| compound | system | method | remark | log10(net TOF / s⁻¹) at 150 °C, without competing reactions | log10(net TOF / s⁻¹) at 250 °C, without competing reactions | log10(net TOF / s⁻¹) at 350 °C, without competing reactions |
|---|---|---|---|---|---|---|
| bare TiN(100) surface | reaction Ru(EtCp)2 → C14H17Ru* + H* (by C-H scission, on the surface's metal atoms; Ru(EtCp)2 = bis(ethylcyclopentadienyl)ruthenium) at a full inhibitor layer of octylphosphonic acid (bound by OctPO3H2 → PC8H18O3* + ½ H2; 5.0 per nm²), less one molecule per cell,, 1.78 nm² supercell, gas pressure 10 Pa | transition-state theory on r2SCAN+rVV10 | not checked against measurements; a lower path may exist; from a constrained structure, not a true saddle; its electronic state is in doubt; the final products' energy is unknown; with estimated vibrations | -36.2 | -29.5 | -24.9 |
| Ru (0001), bare | reaction HfCp2Me2 → C12H15Hf* + H* (by C-H scission; HfCp2Me2 = bis(cyclopentadienyl)dimethylhafnium) at a full inhibitor layer of butanethiol (bound by BuSH → C4H9S* + ½ H2; 5.7 per nm²), less one molecule per cell,, 1.57 nm² supercell, gas pressure 10 Pa | transition-state theory on optB88-vdW//r2SCAN+rVV10 | not checked against measurements; an unconfirmed saddle; assumes that the H is carried off; the inhibitors move aside, over an unknown barrier; with estimated vibrations | -16.1 | -13.7 | -12.0 |